1. Al0.492Rh0.508 [#225], disordered solid solution: r²SCAN cell volume per atom 14 Å³ per atom
2. La2S3 [Pnma], interstitial La: HSE06 (remark: further charges may be stable) (+3/+2) CTL above the VBM 1.56 eV, (+3/+2) CTL below the CBM 0.17 eV, (+2/+1) CTL above the VBM 1.65 eV, (+2/+1) CTL below the CBM 0.08 eV, (+1/0) CTL above the VBM 1.71 eV, (+1/0) CTL below the CBM 0.02 eV
3. L12 Cu3Al [Pm-3m], (110) surface, ending in half a plane of Cu over CuAl: r²SCAN vacuum work function 4.6 eV
4. wurtzite zinc selenide, Se-on-Zn antisite (Se_Zn): r2SCAN with HSE06 band edges FWHM at room temperature of the luminescence from hole capture by a centre of charge -1 0.52 eV